First-principles data

r2SCAN meta-GGA run on diamond cubic elemental silicon, carbon-nitrogen pair (C_Si–N_i), Cs geometry, charge q = -1 finished: N–Si separation averaged over 2 neighbours of the defect's nitrogen atom (64-site supercell, single-k-point sampling) = 1.632 Å, C–Si separation averaged over 4 neighbours of the defect's carbon atom (64-site supercell, single-k-point sampling) = 1.992 Å, total spin magnetic moment = 0 Bohr magnetons